Simulation summary

r²SCAN predicts that Ti2TaZn6 (P6/mmm) has a theoretical fundamental gap including spin–orbit effects of 0.00 eV.

r2SCAN+rVV10 predicts that monoclinic strontium lanthanum aluminum antimonide Sr$_2$LaAl$_2$Sb$_4$ (C2/m) has an electronic density of states at the Fermi level N(E$_F$) of 0.40 per eV per atom.

r²SCAN gives cubic ScHfCoRu intermetallic (F$\bar{4}$3m) a d$_{NN}$(Hf–Co) of 2.76 Å, a d$_{NN}$(Sc–Co) of 2.76 Å and a d$_{NN}$(Sc–Ru) of 2.76 Å.

r²SCAN predicts that monoclinic thallium copper titanium selenide TlCuTiSe$_3$ (P2$_1$/m) has a titanium electric field gradient (V$_{zz}$) of -2.46 ×10²¹ V/m², an EFG asymmetry parameter η at the Ti site of 0.17, a size of the Ti NMR quadrupolar coupling C$_Q$ of 14.7 MHz and a max. NQR freq. (Ti) of 3.14 MHz.

r²SCAN predicts that CaMn2C2 (Fddd) has a maximum local spin magnetic moment μ$_{spin}$ within a sphere of 2.10 μB and a relative energy of the lowest-lying non-altermagnetic spin structure (lowest altermagnet taken as zero) of -188 meV per magnetic atom.

r2SCAN+U predicts that trigonal Na$_5$Cr(PO$_4$)$_2$F$_2$ (P$\bar{3}$) has an enthalpy of formation of -2.63 eV atom⁻¹.

r²SCAN predicts that rhombohedral BaMg$_2$Ga$_4$Al intermetallic (R$\bar{3}$m) has a volume of 22.6 Å³ per atom.

r2SCAN+rVV10 predicts that orthorhombic NiNTe (Immm) has a volume of 20.9 Å³ per atom.

HSE06 gives monoclinic rubidium potassium beryllium chloride RbKBe$_2$Cl$_6$ (C2/c) a theoretical energy band gap of 6.80 eV.

r2SCAN+U gives monoclinic lithium copper iron oxide Li$_3$CuFe$_2$O$_6$ (C2/m) an enthalpy of formation of -1.70 eV atom⁻¹.

r2SCAN+rVV10 predicts that Cs3LiNp3S8 (R-3m) has a maximum local spin magnetic moment μ$_{spin}$ within a sphere of 2.93 μB.

r²SCAN predicts that orthorhombic NbMoRhPt intermetallic (Pmmm) has an unscreened Drude plasma energy of 6.49 eV, a smallest eigenvalue of the unscreened plasma frequency tensor of 6.37 eV, a lowest plasmon excitation energy of 13.00 eV, a solar absorptivity of the opaque material of 35 %, a light transmittance τ$_v$ of a 10 nm layer of 10 % and a width of the photon-energy range with hyperbolic dispersion of 0.00 eV.

r²SCAN predicts that trigonal Li$_7$Pb$_2$ intermetallic (P$\bar{3}$m1) has a DOS at E$_F$ with SOC of 0.20 per eV per atom.

r²SCAN gives monoclinic MgAuZn$_{11}$ intermetallic (C2/m) a DOS at E$_F$ with SOC of 0.28 per eV per atom.

r²SCAN predicts that monoclinic CaPuGe$_2$O$_7$ (C2) has a Pu magnetic moment of 3.53 μB.

r2SCAN+rVV10 gives RbLiYCl5 (C2/c) a rubidium electric field gradient (V$_{zz}$) of 4.74 ×10²¹ V/m², an EFG asymmetry parameter η at the Rb site of 0.36, a size of the Rb NMR quadrupolar coupling C$_Q$ of 15.3 MHz, a max. NQR freq. (Rb) of 7.82 MHz, a lithium electric field gradient (V$_{zz}$) of 0.034 ×10²¹ V/m² and an EFG asymmetry parameter η at the Li site of 0.91.

r²SCAN predicts that Cr4RhPd (F-43m) has a nearest-neighbour spacing d(Cr–Cr) of 2.43 Å, a d$_{NN}$(Cr–Pd) of 2.86 Å and a d$_{NN}$(Cr–Rh) of 2.86 Å.

r2SCAN+rVV10 gives Ba4Bi2O (I4/mmm) a K/μ of 1.68, a longitudinal wave velocity of 3.25 km s⁻¹, a transverse acoustic velocity of 1.87 km s⁻¹, an average sound speed v$_{avg}$ of 2.08 km s⁻¹, a θ$_D$ of 186 K and a minimum lattice thermal conductivity κ$_{min}$ of 0.35 W m-1 K-1.

r²SCAN gives Eu2P3O10 (Cm) (remark: metallic, and in good metals electrons carry most of the heat) a K/μ of 2.04, a longitudinal wave velocity of 5.25 km s⁻¹, a transverse acoustic velocity of 2.86 km s⁻¹, an average sound speed v$_{avg}$ of 3.19 km s⁻¹, a θ$_D$ of 407 K and a minimum lattice thermal conductivity κ$_{min}$ of 1.1 W m-1 K-1.

r²SCAN gives tetragonal MgGa$_2$Sn intermetallic (P4/mmm) a shear modulus of 9.2 GPa, a Young's modulus (Y) of 26.0 GPa, a Poisson's ratio σ of 0.42, a density of 5.71 g/cm^3, a hydrostatic bulk modulus of 54.2 GPa and an A$_U$ of 2.0.

HSE06 predicts that monoclinic SmO(OH) (P2$_1$/m) (remark: 4f levels left out) has a theoretical energy band gap of 5.47 eV.

r²SCAN gives trigonal Ba$_2$PtIn$_6$ intermetallic (P$\bar{3}$m1) (remark: elastically unstable) a C11 of 20.1 GPa, a C12 of 47.0 GPa, a C13 of 36.6 GPa, a C33 of 78.3 GPa, a C44 of 8.0 GPa and a C14 of -19.2 GPa.

r²SCAN predicts that CaAs2P (P-1) has a solar absorptivity of the opaque material of 62 %, a light transmittance τ$_v$ of a 10 nm layer of 37 %, a width of the photon-energy range with hyperbolic dispersion of 0.00 eV and an average interband ε₂ between 800 and 2500 nm of 1.7.

r2SCAN+U gives rhombohedral thallium beryllium vanadium fluoride TlBe$_2$VF$_8$ (R$\bar{3}$) a N$_V$ (300 K) of 2.2e+21 per cm³, an energy separation to the next valence band of the same spin of 0.00 eV and an energy spacing ΔE between the α- and β-spin valence-band tops of 0.91 eV.

r²SCAN predicts that rhombohedral rubidium technetium fluoride RbTcF$_6$ (R$\bar{3}$m) has a N$_V$ (300 K) of 3.5e+20 per cm³, an energy separation to the next valence band of the same spin of 0.05 eV and an energy spacing ΔE between the α- and β-spin valence-band tops of 2.42 eV.

r²SCAN predicts that hexagonal YNiSn intermetallic (P$\bar{6}$2m) has a C11 of 178 GPa, a C12 of 55.6 GPa, a C13 of 74.6 GPa, a C33 of 147 GPa and a C44 of 70.2 GPa.

HSE06 gives monoclinic rubidium cadmium thorium oxide Rb$_2$CdThO$_4$ (P2/m) a theoretical energy band gap of 3.57 eV.

r2SCAN+U gives monoclinic strontium vanadium fluoride Sr$_2$VF$_7$ (P2$_1$/c) an energy separation to the next valence band of the same spin of 0.00 eV and an energy spacing ΔE between the α- and β-spin valence-band tops of 2.80 eV.

r²SCAN gives cubic cerium magnesium phosphide Ce$_6$Mg$_{23}$P (Fm$\bar{3}$m) a mean Ce Bader volume of 28.3 Å^3, a mean Mg Bader volume of 24.7 Å^3 and a mean P Bader volume of 30.3 Å^3.

r2SCAN+U shifted to the HSE06 gap predicts that rhombohedral sodium iron molybdenum oxide Na$_9$FeMo$_6$O$_{24}$ (R$\bar{3}$) has a refractive index at 589 nm (E ⊥ c) of 1.88 and a refractive index for 589 nm light polarised parallel to the c-axis of 1.87.

r²SCAN gives tetragonal lithium bismuth platinum oxide LiBiPt$_2$O$_4$ (P4/nmm) a bismuth 6s occupation number per atom of 1.8, a DOS-weighted average of E − E$_{VBM}$ over occupied Bi 6s states of -10.19 eV, a bismuth 6p occupation number per atom of 1.7, a DOS-weighted average of E − E$_{VBM}$ over occupied Bi 6p states of -4.83 eV, a platinum 5d occupation number per atom of 8.3 and a DOS-weighted average of E − E$_{VBM}$ over occupied Pt 5d states of -3.15 eV.

r²SCAN predicts that monoclinic La$_3$Rh$_2$Ga$_3$ intermetallic (C2/m) has a L* of 79, an a* (CIELAB colour) of 0.00, a CIELAB b* of 5 and a chroma C* of 5.